Task: estimate the r2SCAN+rVV10 result for a (201)-oriented intermetallic La$_5$RuSn$_2$ surface [Pbam].
Answer: γ$_{surf}$ 0.90 J/m^2

Task: estimate the DFT (r2SCAN) result for the (211) surface of Ba4GeAs4 [P-43n].
Answer: γ$_{surf}$ 0.67 J/m^2

Q: What does DFT (r2SCAN) give for a (021)-oriented Li$_5$GaGe$_2$O$_8$ surface [Cc] (remark: may be polar)?
A: The γ$_{surf}$ is 1.07 J/m^2.

Task: estimate the DFT (r2SCAN) result for a (101)-oriented Ca$_7$NbSi$_2$N$_9$ surface [P-1] (remark: may be polar).
Answer: γ$_{surf}$ 1.22 J/m^2

Task: estimate the DFT (r2SCAN) result for the (10-11) surface of SrIr2O6 [P-31m].
Answer: γ$_{surf}$ 0.87 J/m^2

Task: estimate the DFT (r2SCAN) result for a (111)-oriented intermetallic Re$_3$Pd surface [Pm-3m].
Answer: γ$_{surf}$ 2.41 J/m^2

Task: estimate the DFT (r2SCAN) result for a (112)-oriented Th$_3$GeO$_8$ surface [I-42m].
Answer: γ$_{surf}$ 1.16 J/m^2

Task: estimate the DFT (PBEsol) result for the (110) surface of B2 NiGa [Pm-3m] (no spin).
Answer: γ$_{surf}$ 1.29 J/m^2